Relaxed structures from a DFT study of Mn on In's site at the P core of the 30° Shockley partial in InP (F-43m)

They can include metastable forms and reference structures, such as a clean host or a free molecule. Learned potentials proposed many of the starting structures, and made any amorphous part.

The defect in the dipole's cell (In287MnP288, net moment 6 μB), relaxed in r2SCAN:
576
Lattice="22.3452 -20.4671 0.9988 21.172 20.4671 -0.9253 0 0 16.707" pbc="T T T"
P 13.007 9.787 -0.406
In 27.543 7.226 -0.25
P 27.514 9.779 -0.254
In 15.434 10.626 -0.277
In 29.909 10.651 -0.338
P 15.467 13.193 -0.255
P 17.892 6.384 -0.227
P 25.141 6.375 -0.192
In 20.307 7.223 -0.19
P 20.284 9.781 -0.207
In 22.697 10.628 -0.202
P 22.702 13.185 -0.164
In 17.893 14.039 -0.176
In 25.109 14.038 -0.197
In 25.209 3.821 -0.128
P 17.966 16.6 -0.086
P 25.137 16.592 -0.115
In 20.393 17.469 -0.061
In 15.807 0.418 0.036
In 22.932 0.413 0.032
P 18.29 -3.829 0.212
In 20.694 -2.983 0.175
In 27.993 -2.985 0.244
In 13.543 -2.97 0.308
P 13.467 -0.431 0.25
P 30.528 -7.232 0.395
P 32.973 -3.748 0.377
In 11.179 -6.545 0.49
In 32.948 -6.335 0.487
P 11.235 -4.038 0.507
P 8.741 -7.278 0.623
In 6.358 -3.001 0.742
In 35.415 -2.948 0.839
P 6.403 -0.443 0.875
In 4.074 0.468 0.994
P 42.954 -0.438 1.092
In 40.562 0.427 1.151
P 4.412 3.003 1.243
P 35.628 -0.404 1.257
In 6.874 3.818 1.309
P 6.926 6.381 1.422
In 35.943 3.905 1.512
P 10.076 -0.586 1.649
P 35.972 6.449 1.555
In 9.367 7.197 1.618
P 11.871 2.828 1.692
P 33.535 3.138 1.706
In 31.143 7.294 1.704
P 31.132 9.835 1.732
In 11.795 10.663 1.664
In 14.241 3.789 1.832
P 14.238 6.364 1.76
P 28.761 6.391 1.832
In 16.656 7.216 1.849
P 16.651 9.78 1.821
In 26.312 10.633 1.841
In 28.813 3.835 1.897
P 21.522 6.375 1.905
In 23.931 7.224 1.897
P 23.905 9.78 1.884
In 19.07 10.627 1.879
P 19.093 13.189 1.915
P 26.312 13.187 1.876
In 21.508 14.043 1.933
P 31.29 -0.453 2.029
P 19.178 2.974 1.955
P 26.423 2.969 1.964
In 21.586 3.819 1.973
P 21.57 16.602 2.024
In 23.984 17.469 1.998
P 24.174 -0.443 2.117
In 19.327 0.423 2.14
In 26.568 0.416 2.084
In 21.942 -16.618 2.244
P 16.933 -0.423 2.189
Mn 12.239 0.433 2.168
P 19.531 -17.482 2.289
P 22.007 -14.061 2.333
In 24.426 -13.212 2.34
In 21.993 -6.39 2.342
P 21.926 -3.836 2.267
In 17.087 -2.971 2.304
In 24.337 -2.994 2.276
In 33.535 0.668 2.267
In 17.207 -13.183 2.394
P 24.446 -10.652 2.373
P 17.203 -10.633 2.426
In 19.612 -9.788 2.376
In 26.868 -9.811 2.419
P 19.582 -7.234 2.36
P 26.857 -7.249 2.389
P 14.697 -3.836 2.417
P 29.234 -3.839 2.364
In 31.656 -2.972 2.41
In 14.749 -6.384 2.45
In 29.279 -6.402 2.464
In 9.977 -3.039 2.477
P 31.727 -10.689 2.563
In 12.375 -9.808 2.567
P 12.357 -7.264 2.612
P 34.164 -7.224 2.602
In 7.541 -6.421 2.719
In 36.599 -6.409 2.822
P 7.577 -3.875 2.777
In 7.895 0.4 2.783
P 36.66 -3.844 2.909
In 39.11 -3.014 3.009
P 2.974 -0.439 3.098
P 39.37 -0.462 3.226
In 0.588 0.435 3.154
In 36.994 0.392 3.32
P 8.144 2.915 3.376
P 37.108 2.967 3.561
In 10.619 3.696 3.703
P 10.586 6.295 3.724
In 34.776 7.28 3.662
In 32.36 4.002 3.81
P 32.346 6.523 3.797
In 12.998 7.201 3.826
P 13.006 9.781 3.771
In 29.926 10.663 3.833
P 17.882 6.368 3.949
In 27.551 7.241 3.922
P 27.525 9.794 3.92
In 15.43 10.63 3.899
P 15.457 13.197 3.924
P 15.509 2.959 3.955
P 30.027 2.975 3.974
In 17.928 3.805 4.023
In 25.21 3.824 4.045
P 25.15 6.379 3.983
In 20.298 7.217 3.987
P 20.285 9.778 3.968
In 22.698 10.633 3.974
P 22.717 13.193 4.011
In 17.883 14.037 4.005
In 25.128 14.055 3.977
In 30.104 0.404 4.134
P 22.812 2.969 4.068
P 17.946 16.597 4.104
P 25.198 16.615 4.058
In 20.37 17.462 4.12
P 27.729 -0.455 4.21
P 20.58 -0.436 4.212
In 15.588 0.404 4.227
In 22.971 0.418 4.198
P 23.133 -17.474 4.331
In 25.559 -16.616 4.338
P 13.157 -0.431 4.301
In 18.332 -16.619 4.388
P 25.631 -14.057 4.433
In 20.802 -13.205 4.427
P 23.207 -7.242 4.438
P 18.314 -3.837 4.383
P 25.563 -3.848 4.384
In 20.713 -2.987 4.35
In 27.98 -3.001 4.427
P 18.391 -14.06 4.47
In 28.06 -13.218 4.5
P 28.091 -10.652 4.519
P 20.813 -10.646 4.462
In 16.003 -9.789 4.526
In 23.229 -9.8 4.457
P 15.973 -7.242 4.52
In 18.375 -6.387 4.452
In 25.626 -6.405 4.466
In 13.476 -2.944 4.489
P 13.602 -10.649 4.622
In 30.52 -9.806 4.631
P 30.53 -7.229 4.572
P 32.986 -3.744 4.553
In 11.114 -6.342 4.67
In 32.951 -6.334 4.663
P 11.059 -3.762 4.686
P 8.735 -7.255 4.797
In 6.445 -2.992 4.902
In 35.45 -2.989 5.004
P 6.751 -0.435 4.982
In 4.309 0.426 5.128
In 33.563 0.662 5.199
P 42.882 -0.444 5.285
P 35.809 -0.468 5.433
In 40.498 0.431 5.36
P 4.451 2.981 5.408
In 6.898 3.805 5.454
P 6.936 6.372 5.583
In 35.963 3.907 5.664
P 35.978 6.45 5.737
In 9.371 7.192 5.78
In 11.795 10.662 5.839
P 11.84 2.873 5.917
P 33.567 3.114 5.859
P 14.228 6.354 5.941
In 31.137 7.303 5.907
P 31.129 9.842 5.915
In 14.264 3.783 6.021
In 28.804 3.84 6.043
P 28.756 6.395 6.006
In 16.652 7.209 6.023
P 16.649 9.774 5.994
In 26.309 10.624 6.017
P 19.182 2.974 6.124
P 26.416 2.969 6.14
In 21.591 3.818 6.146
P 21.523 6.374 6.079
In 23.932 7.221 6.069
P 23.902 9.777 6.059
In 19.07 10.622 6.053
P 19.096 13.184 6.087
P 26.301 13.177 6.058
In 21.512 14.043 6.104
P 31.456 -0.394 6.202
P 21.578 16.602 6.188
In 23.991 17.479 6.154
P 16.954 -0.434 6.269
P 24.154 -0.445 6.312
In 19.345 0.422 6.268
In 26.542 0.417 6.29
In 21.93 -16.614 6.425
P 19.516 -17.479 6.468
P 22.002 -14.057 6.51
In 24.42 -13.201 6.518
P 24.446 -10.642 6.549
P 19.58 -7.234 6.545
In 21.991 -6.392 6.524
P 14.707 -3.856 6.54
P 21.924 -3.838 6.453
P 29.256 -3.82 6.538
In 17.094 -2.981 6.459
In 24.334 -2.996 6.458
In 12.145 0.373 6.527
In 17.211 -13.181 6.571
P 17.203 -10.631 6.611
In 19.612 -9.788 6.557
In 26.87 -9.803 6.598
P 26.865 -7.239 6.565
In 14.757 -6.404 6.608
In 29.288 -6.387 6.64
In 31.678 -2.93 6.58
P 31.729 -10.694 6.736
In 12.375 -9.814 6.702
P 12.358 -7.271 6.697
P 34.162 -7.225 6.78
In 7.53 -6.445 6.905
In 9.935 -3.095 6.913
In 36.595 -6.408 7.01
P 7.533 -3.901 6.997
P 36.647 -3.842 7.113
In 39.09 -2.996 7.197
P 3.01 -0.426 7.182
In 7.697 0.436 7.222
In 0.616 0.435 7.271
P 39.293 -0.439 7.441
In 36.907 0.467 7.568
P 8.095 2.959 7.578
P 9.952 -0.624 7.74
P 37.098 3.015 7.751
In 34.763 7.292 7.838
In 10.571 3.729 7.932
P 10.576 6.315 7.905
P 13.006 9.784 7.947
In 32.358 3.905 7.961
P 32.356 6.455 7.965
In 12.996 7.207 8.007
In 29.908 10.649 8.014
P 15.552 2.972 8.138
P 29.998 3.003 8.142
P 17.892 6.386 8.125
In 27.543 7.225 8.103
P 20.284 9.781 8.146
P 27.513 9.778 8.099
In 15.433 10.625 8.074
P 15.467 13.192 8.098
In 30.185 0.462 8.247
P 22.807 2.966 8.247
In 17.961 3.831 8.197
In 25.208 3.82 8.224
P 25.14 6.374 8.161
In 20.309 7.224 8.162
In 22.697 10.628 8.151
P 22.701 13.185 8.189
In 17.892 14.039 8.176
In 25.108 14.037 8.155
P 25.134 16.592 8.238
P 17.966 16.6 8.267
In 20.393 17.469 8.291
P 20.531 -0.432 8.394
P 27.797 -0.436 8.365
In 15.858 0.435 8.386
In 22.933 0.413 8.383
P 23.142 -17.475 8.496
In 25.569 -16.618 8.495
In 20.697 -2.983 8.528
P 13.522 -0.479 8.507
In 18.337 -16.612 8.573
P 18.394 -14.055 8.65
P 25.634 -14.059 8.598
In 20.804 -13.202 8.607
P 20.819 -10.645 8.64
In 23.233 -9.797 8.637
P 23.215 -7.24 8.615
In 18.361 -6.384 8.63
In 25.633 -6.397 8.641
P 18.293 -3.83 8.562
P 25.576 -3.839 8.559
In 27.993 -2.985 8.597
In 28.066 -13.229 8.665
P 28.092 -10.661 8.692
In 15.987 -9.787 8.705
P 15.954 -7.234 8.704
P 30.528 -7.234 8.748
P 32.972 -3.749 8.731
In 13.554 -3.03 8.653
P 13.575 -10.624 8.799
In 30.519 -9.812 8.805
In 11.18 -6.56 8.839
In 32.947 -6.336 8.84
P 11.229 -4.048 8.851
P 8.739 -7.28 8.975
In 6.354 -3.005 9.091
In 35.415 -2.948 9.192
P 6.4 -0.443 9.222
In 4.068 0.467 9.343
P 42.955 -0.438 9.444
In 40.562 0.427 9.504
P 35.629 -0.405 9.611
P 4.412 3.002 9.597
In 6.869 3.826 9.657
P 6.923 6.386 9.774
In 35.943 3.905 9.865
P 35.972 6.449 9.909
P 9.981 -0.638 9.985
In 9.364 7.196 9.969
In 11.795 10.662 10.018
P 11.891 2.92 10.075
P 33.535 3.138 10.06
P 14.243 6.379 10.116
In 31.143 7.293 10.057
P 31.132 9.835 10.085
In 14.302 3.818 10.196
P 28.761 6.391 10.185
In 16.666 7.224 10.204
P 16.653 9.785 10.175
P 23.904 9.78 10.237
In 19.073 10.63 10.232
In 26.311 10.63 10.195
P 26.308 13.184 10.229
P 19.181 2.975 10.308
P 26.422 2.969 10.317
In 21.591 3.821 10.326
In 28.813 3.835 10.25
P 21.523 6.376 10.259
In 23.932 7.224 10.251
P 19.093 13.19 10.269
In 21.509 14.044 10.286
P 31.29 -0.453 10.382
In 26.568 0.417 10.437
P 21.569 16.603 10.377
In 23.983 17.47 10.352
P 16.948 -0.425 10.542
P 24.173 -0.443 10.47
In 12.249 0.41 10.51
In 19.345 0.425 10.493
P 19.531 -17.482 10.642
In 21.942 -16.618 10.597
P 21.927 -3.836 10.621
In 24.338 -2.994 10.63
In 33.534 0.669 10.619
P 22.007 -14.061 10.686
In 17.207 -13.183 10.748
In 24.426 -13.212 10.693
P 24.445 -10.652 10.726
In 19.612 -9.789 10.73
P 19.583 -7.235 10.714
P 26.857 -7.249 10.742
In 21.993 -6.39 10.696
P 29.234 -3.838 10.717
In 17.1 -2.977 10.657
P 17.202 -10.632 10.781
In 26.868 -9.81 10.771
In 14.753 -6.396 10.806
In 29.278 -6.401 10.816
P 14.707 -3.843 10.773
In 9.97 -3.099 10.836
In 31.656 -2.972 10.763
P 31.727 -10.691 10.915
In 12.376 -9.81 10.921
P 12.357 -7.264 10.966
P 34.164 -7.225 10.955
In 7.537 -6.432 11.072
P 7.563 -3.883 11.131
In 36.599 -6.409 11.176
In 7.832 0.427 11.156
P 36.66 -3.845 11.262
In 39.11 -3.014 11.362
P 2.974 -0.438 11.45
In 0.586 0.435 11.507
P 39.37 -0.462 11.58
In 36.994 0.392 11.673
P 8.139 2.928 11.732
P 37.108 2.967 11.915
In 34.776 7.281 12.016
In 10.603 3.716 12.112
P 10.584 6.305 12.081
P 13.006 9.783 12.126
In 32.36 4.002 12.163
P 32.346 6.523 12.151
In 13.001 7.205 12.189
In 29.927 10.662 12.187
P 15.524 2.969 12.324
P 30.027 2.976 12.328
P 17.886 6.373 12.305
P 25.151 6.38 12.337
In 20.303 7.221 12.342
In 27.552 7.242 12.276
P 20.286 9.78 12.322
P 27.525 9.795 12.274
In 15.43 10.631 12.254
In 22.7 10.634 12.329
P 15.457 13.198 12.277
In 25.127 14.054 12.332
P 22.814 2.97 12.423
In 17.947 3.813 12.382
In 25.212 3.824 12.399
P 22.717 13.193 12.364
In 17.883 14.038 12.36
P 25.195 16.615 12.412
In 30.104 0.404 12.488
P 17.946 16.598 12.458
In 20.37 17.462 12.474
P 27.729 -0.455 12.564
P 20.583 -0.436 12.57
In 15.655 0.422 12.594
In 22.974 0.419 12.553
P 23.132 -17.474 12.684
In 18.332 -16.62 12.742
In 25.557 -16.615 12.692
P 18.317 -3.838 12.739
P 25.563 -3.848 12.738
In 20.717 -2.987 12.705
P 13.217 -0.424 12.743
P 18.392 -14.06 12.823
P 25.629 -14.057 12.786
In 20.803 -13.205 12.781
P 20.813 -10.646 12.816
In 23.229 -9.8 12.811
P 23.207 -7.242 12.792
In 18.376 -6.389 12.806
In 25.626 -6.405 12.819
In 13.477 -2.972 12.842
In 27.98 -3 12.781
In 28.057 -13.215 12.854
P 28.09 -10.65 12.871
In 16.003 -9.788 12.882
P 15.973 -7.24 12.88
P 30.53 -7.227 12.924
P 32.986 -3.744 12.906
P 13.602 -10.648 12.977
In 30.519 -9.804 12.983
In 11.117 -6.347 13.029
In 32.951 -6.333 13.016
P 11.059 -3.761 13.05
P 8.736 -7.255 13.152
In 6.442 -2.995 13.263
In 35.45 -2.989 13.357
P 6.741 -0.437 13.351
In 4.299 0.427 13.488
P 42.882 -0.444 13.639
In 33.563 0.662 13.553
In 40.498 0.431 13.713
P 35.809 -0.468 13.786
P 4.448 2.982 13.763
In 6.893 3.81 13.822
P 6.934 6.377 13.936
In 35.963 3.907 14.017
P 35.978 6.45 14.09
In 9.367 7.203 14.139
P 33.567 3.114 14.212
In 11.796 10.665 14.194
P 11.839 2.882 14.289
P 14.228 6.356 14.299
In 31.137 7.304 14.26
P 16.649 9.776 14.349
P 31.13 9.843 14.269
In 14.267 3.785 14.392
In 28.804 3.841 14.397
P 21.525 6.375 14.434
P 28.756 6.396 14.36
In 16.652 7.211 14.381
In 23.933 7.222 14.424
P 23.902 9.777 14.413
In 19.07 10.623 14.408
In 26.309 10.624 14.371
P 19.097 13.184 14.441
P 26.301 13.176 14.412
P 19.186 2.975 14.484
P 26.417 2.97 14.494
In 21.594 3.82 14.502
In 21.512 14.043 14.458
P 21.578 16.602 14.542
In 23.991 17.479 14.51
P 16.962 -0.435 14.642
P 31.456 -0.394 14.555
In 19.352 0.424 14.63
In 26.542 0.417 14.644
P 24.155 -0.445 14.667
P 19.516 -17.479 14.822
In 21.93 -16.614 14.778
P 21.924 -3.838 14.808
In 17.093 -2.984 14.813
In 24.335 -2.996 14.812
P 22.002 -14.057 14.864
In 17.211 -13.181 14.925
In 24.42 -13.201 14.872
P 24.447 -10.642 14.902
In 19.613 -9.788 14.911
P 19.581 -7.234 14.9
P 26.865 -7.239 14.919
In 21.992 -6.392 14.878
P 14.702 -3.843 14.906
P 29.256 -3.82 14.891
In 31.678 -2.93 14.934
P 17.203 -10.631 14.966
In 26.871 -9.802 14.952
In 14.755 -6.392 14.967
In 29.289 -6.387 14.994
In 12.12 0.4 14.973
P 31.728 -10.686 15.088
In 12.376 -9.811 15.057
P 12.359 -7.268 15.057
P 34.162 -7.223 15.133
In 7.531 -6.446 15.261
In 9.933 -3.087 15.286
In 36.596 -6.406 15.364
P 7.533 -3.903 15.352
P 36.647 -3.841 15.467
P 3.008 -0.427 15.542
In 39.09 -2.996 15.55
In 0.615 0.436 15.626
In 7.697 0.445 15.589
P 39.294 -0.439 15.794
In 36.907 0.467 15.921
P 8.104 2.968 15.932
P 9.938 -0.624 16.111
P 37.099 3.015 16.104
In 34.763 7.292 16.191
In 10.587 3.744 16.329
In 32.358 3.905 16.315
P 10.573 6.327 16.254
P 32.357 6.455 16.319
In 12.995 7.209 16.367
P 15.547 2.966 16.498
P 29.998 3.003 16.496
In 30.185 0.462 16.601
P 22.808 2.967 16.603
In 17.95 3.827 16.554
P 27.797 -0.436 16.719
P 23.141 -17.475 16.85
P 20.531 -0.431 16.754
In 18.337 -16.612 16.927
In 25.568 -16.617 16.851
P 25.577 -3.839 16.913
P 18.394 -14.055 17.003
P 25.634 -14.059 16.952
In 20.805 -13.202 16.961
In 28.068 -13.23 17.024
P 28.092 -10.661 17.046
P 20.819 -10.645 16.994
In 23.234 -9.797 16.991
P 23.215 -7.24 16.969
In 18.36 -6.382 16.985
In 25.633 -6.398 16.995
In 15.986 -9.783 17.058
P 15.953 -7.231 17.058
P 13.575 -10.623 17.153
In 30.519 -9.81 17.16
